DFT results

Compound & Symmetry & Theory & Remark & Calculated extent of unoccupied surface states into the band gap [eV] & Calculated extent of occupied surface states into the band gap [eV] & Calculated total extent of surface states into the band gap [eV] \\
\hline
hexagonal GaInO3 & - & a search for surface states (r2SCAN+rVV10) & - & 0.17 & 0.57 & 0.74 \\
orthorhombic Ag2GeSe2S & Cmc21 & a search for surface states (r2SCAN+rVV10) & - & 0.00 & 0.00 & 0.00 \\
chalcopyrite copper thiogallate & - & a search for surface states (r2SCAN) & may differ on a face or cut of like energy & 0.00 & 0.00 & 0.00 \\
monoclinic HgAg2GeTeS3 & Cm & a search for surface states (r2SCAN+rVV10) & may differ on a face or cut of like energy; a narrow gap among heavy atoms, without spin-orbit coupling & 0.00 & 0.00 & 0.00 \\
cubic dimagnesium silicate & Fd-3m & a search for surface states (r2SCAN) & - & 0.33 & 1.86 & 2.19 \\
rhombohedral ordered Sn0.125Ge0.875Te & R3m & a search for surface states (r2SCAN+rVV10) & may differ on a face or cut of like energy; a narrow gap among heavy atoms, without spin-orbit coupling & 0.00 & 0.00 & 0.00 \\
In2MoO6 & P42/mnm & a search for surface states (r2SCAN) & may differ on a face or cut of like energy & 0.00 & 0.34 & 0.34 \\
Ag2HgSnSeS3 & Cm & a search for surface states (r2SCAN) & may differ on a face or cut of like energy; a learned potential puts a cut that couldn't be used 0.07 J/m² lower; a narrow gap among heavy atoms, without spin-orbit coupling & 0.00 & 0.00 & 0.00 \\
rhombohedral AlCdSbTe & R3m & a search for surface states (r2SCAN+rVV10) & - & 0.07 & 0.00 & 0.07 \\
tetragonal Ga2MgGeN4 & I-42m & a search for surface states (r2SCAN) & - & 0.18 & 0.35 & 0.53 \\
hexagonal magnesium boronitride & - & a search for surface states (r2SCAN) & - & 0.00 & 0.26 & 0.26 \\
monoclinic ZnCu2SiTe2Se2 & C2 & a search for surface states (r2SCAN+rVV10) & may differ on a face or cut of like energy & 0.00 & 0.00 & 0.00 \\
tetragonal ordered In0.75Al0.25P & I-42m & a search for surface states (r2SCAN+rVV10) & may differ on a face or cut of like energy & 0.21 & 0.01 & 0.22 \\
orthorhombic GaAgTeSe & I212121 & a search for surface states (r2SCAN) & may differ on a face or cut of like energy & 0.00 & 0.00 & 0.00 \\
rhombohedral AlCdSbSe & R3m & a search for surface states (r2SCAN+rVV10) & - & 0.00 & 0.00 & 0.00 \\
tetragonal SnHgTl2Se4 & I-42m & a search for surface states (r2SCAN) & may differ on a face or cut of like energy & 0.00 & 0.00 & 0.00 \\
cubic ordered Cd0.75Zn0.25Se & P-43m & a search for surface states (r2SCAN+rVV10) & - & 0.00 & 0.04 & 0.04 \\
orthorhombic lutetium orthoaluminate & - & a search for surface states (r2SCAN) & may differ on a face or cut of like energy & 2.29 & 0.50 & 2.79 \\
orthorhombic BaO3 & Aea2 & a search for surface states (r2SCAN) & may differ on a face or cut of like energy & 0.00 & 0.14 & 0.14 \\
orthorhombic barium metaniobate & Pbam & a search for surface states (r2SCAN) & may differ on a face or cut of like energy & 0.05 & 0.07 & 0.12 \\
orthorhombic strontium pyroantimonate & Imma & a search for surface states (r2SCAN) & - & 0.00 & 0.87 & 0.87 \\
cubic tribarium tungstate & Fm-3m & a search for surface states (r2SCAN) & a learned potential puts a cut that couldn't be used 0.20 J/m² lower; the crystal distorts in a learned potential & 0.00 & 0.54 & 0.54 \\
indium monophosphide & - & a search for surface states (r2SCAN) & - & 0.00 & 0.00 & 0.00 \\
cubic SnPtS & P213 & a search for surface states (r2SCAN) & - & 0.03 & 0.19 & 0.21 \\
Cu2GaAlSe4 & I-4 & a search for surface states (r2SCAN) & may differ on a face or cut of like energy & 0.00 & 0.00 & 0.00 \\
chalcopyrite magnesium silicon arsenide & - & a search for surface states (r2SCAN) & may differ on a face or cut of like energy & 0.44 & 0.00 & 0.44 \\
trigonal CdSb2O6 & P-31m & a search for surface states (r2SCAN) & - & 0.00 & 0.22 & 0.22 \\
HfSnO4 & Cmmm & a search for surface states (r2SCAN) & - & 0.92 & 0.16 & 1.07 \\
monoclinic Bi3O4Cl & C2/c & a search for surface states (r2SCAN) & - & 0.00 & 0.05 & 0.05 \\
T2-Al2MgC2 & - & a search for surface states (r2SCAN) & - & 0.04 & 0.00 & 0.04 \\
monoclinic ZnHg2Te3 & Cc & a search for surface states (r2SCAN+rVV10) & may differ on a face or cut of like energy & 0.00 & 0.00 & 0.00 \\
Ga4AsP3 & P-43m & a search for surface states (r2SCAN) & - & 0.33 & 0.00 & 0.33 \\